Q: What does ωB97M-V//ωB97X-D3(BJ) give for the gas-phase dissociative ionization e⁻ + GaH3(PMe3) → GaH3 + PMe3⁺ + 2 e⁻ (remark: not checked against measurements)?
A: The thermochemical threshold energy at 0 K is 8.75 eV.

Task: estimate the B2GP-PLYP-D3(BJ)//ωB97X-D3(BJ) result for the gas-phase dissociative electron attachment e⁻ + GeEt2 → GeEt⁻ + C2H5 (remark: not checked against measurements).
Answer: thermochemical threshold energy at 0 K 1.72 eV

Task: estimate the B2GP-PLYP-D3(BJ)//ωB97X-D3(BJ) result for the gas-phase dissociative electron attachment e⁻ + Bi(SH) → Bi⁻ + SH (remark: not checked against measurements).
Answer: thermochemical threshold energy at 0 K 1.22 eV

Task: estimate the r²SCAN-D4//ωB97X-D3(BJ) result for the gas-phase dissociative ionization e⁻ + ZnCl(NEtMe) → ZnCl⁺ + NEtMe + 2 e⁻ (remark: not checked against measurements).
Answer: thermochemical threshold energy at 0 K 11.82 eV

Q: What does PBE0-D3(BJ)//ωB97X-D3(BJ) give for the gas-phase dissociative ionization e⁻ + Al(vinyl)Cl2 → AlCl2 + C2H3⁺ + 2 e⁻ (remark: not checked against measurements)?
A: The thermochemical threshold energy at 0 K is 12.46 eV.

Task: estimate the CCSD(T)//ωB97X-D3(BJ) result for the gas-phase dissociative ionization e⁻ + Te(iPr)Cl → TeCl + iPr⁺ + 2 e⁻ (remark: not checked against measurements).
Answer: thermochemical threshold energy at 0 K 9.55 eV

Task: estimate the ωB97M-V//ωB97X-D3(BJ) result for the gas-phase dissociative electron attachment e⁻ + RhMe(CO)2 → Rh(CO)2 + CH3⁻ (remark: not checked against measurements).
Answer: thermochemical threshold energy at 0 K 2.23 eV

Task: estimate the CCSD(T)//ωB97X-D3(BJ) result for the PbOCl⁻ + Cl dissociation channel of electron attachment to an isolated PbOCl2 molecule (remark: not checked against measurements).
Answer: thermochemical threshold energy at 0 K -1.52 eV

Q: What does PBE0-D3(BJ)//ωB97X-D3(BJ) give for the gas-phase dissociative ionization e⁻ + CF3CF=CHF → CF3CCHF⁺ (rearranged) + F + 2 e⁻ (parent molecule: (Z)-1,2,3,3,3-pentafluoropropene)?
A: The thermochemical threshold energy at 0 K is 12.77 eV.

Q: What does ωB97M-V//ωB97X-D3(BJ) give for the capture of a free electron by vapor-phase CoO(OH)2 with dissociation to CoO(OH)⁻ + OH (remark: not checked against measurements; unsure, as CCSD(T) disagrees)?
A: The thermochemical threshold energy at 0 K is -0.42 eV.

Q: What does CCSD(T)//ωB97X-D3(BJ) give for the gas-phase dissociative electron attachment e⁻ + IF → I + F⁻ (remark: not checked against measurements)?
A: The thermochemical threshold energy at 0 K is -0.64 eV.

Task: estimate the B2GP-PLYP-D3(BJ)//ωB97X-D3(BJ) result for the capture of a free electron by vapor-phase TiF4(OH2) with dissociation to TiF4⁻ + H2O (remark: not checked against measurements).
Answer: thermochemical threshold energy at 0 K -1.15 eV